Computed values

rev-vdW-DF2 predicts that a bilayer of MoSiGeN4 (N-Si-N-Mo-N-Ge-N from the bottom) on MoSi2N4 in AbBcBbA CaAbAaC stacking (sites lettered from the bottom, anions in capitals, strained to a common lattice) (remark: not checked against measurements) has a valence band maximum with respect to the top-surface vacuum level of -6.055 eV and a CB edge position vs. top vacuum level of -4.659 eV.

optB88-vdW on rev-vdW-DF2 geometries predicts that an ordered monolayer of the alkene C12H7F17 (Ge-H* + R-CH=CH2 → Ge-CH2CH2R*, R = 1H,1H,2H,2H-perfluorodecyl) on (111)-oriented germanium passivated with one hydrogen atom on each topmost atom (surface density 2.41 molecules per nm², 1 in each cell) (remark: this kind of calculation missed its lab check; such changes were mostly too negative) has a coating-induced work function change Δφ from the vacuum level shift under flat-band conditions of -0.07 eV.

optB88-vdW//rev-vdW-DF2 predicts that the reaction Zr(CH3O)(MeCp)* → Zr(MeCp)* + CH3O* on Al-terminated D023-ZrAl3(110) (remark: the same calculation in rev-vdW-DF2 missed its lab check) has an activation barrier relative to the adsorbed reactant of 0.83 eV.

RPBE on r2SCAN geometries gives Be substituting for Al (Be_Al) in Al3Ni2 (P-3m1, No. 164) (most stable of the symmetry-inequivalent sites) (remark: not checked against measurements) a defect formation energy of dissolved Be, chemical potentials fixed by bulk Be and bulk Al of 0.89 eV.